Crystal & Symmetry & Case & Method & Remark & ΔE_sub [eV] \\
\hline
calcium selenate & I4₁/a, No. 88 & fluorine atom occupying an oxygen lattice site (F_O), 1 in every 16 substituted & PBE & doubtful: it includes the strain energy of another functional's geometry & -0.9 \\
lithium disilicate & P2, No. 3 & boron atom occupying a silicon lattice site (B_Si), 1 in every 8 substituted & PBE & - & 3.6 \\
lead(II) iodide & - & thallium atom occupying a lead lattice site (Tl_Pb) in a sheet, 1 in every 12 substituted & PBEsol & - & 1.1 \\
InAs & R-3m & Fe substituting for In, under +0.8% of biaxial strain in the (111) plane, 1 in 16 & PBEsol & - & 0.3 \\
Ni₄Pd₃Ge₄Si & Fmm2, No. 42 & cobalt atom occupying a palladium lattice site (Co_Pd) (site 1 of 2), 1 in every 6 substituted & PBEsol & - & 1.0 \\
Pt₄TeS₃Se₄ & P3m1, No. 156 & arsenic atom occupying a selenium lattice site (As_Se) (site 2 of 2), 1 in every 12 substituted & LAK & doubtful: it includes the strain energy of another functional's geometry & 0.7 \\
half-Heusler yttrium platinum bismuthide & - & silver atom occupying a bismuth lattice site (Ag_Bi), 1 in every 8 substituted & SCAN & doubtful: it includes the strain energy of another functional's geometry & 2.1 \\
CdZn₂Mg₃O₆ & P31m, No. 157 & lithium atom occupying a zinc lattice site (Li_Zn), 1 in every 6 substituted & r2SCAN & - & 1.2 \\
ilmenite-type LN & R3̄, No. 148 & hydrogen atom occupying an oxygen lattice site (H_O), 1 in every 24 substituted & PBEsol & - & 4.7 \\
lithium metagermanate & Cmc2₁, No. 36 & aluminum atom occupying a germanium lattice site (Al_Ge), 1 in every 6 substituted & PBE & - & -0.8 \\
Ti3VSi2Ge2 & Pmmm & Sn substituting for Ge, 1 in 8 & r2SCAN & - & 1.0 \\
GeSi₇ & Amm2, No. 38 & bismuth atom occupying a germanium lattice site (Bi_Ge), 1 in every 4 substituted & r2SCAN & doubtful & 1.7 \\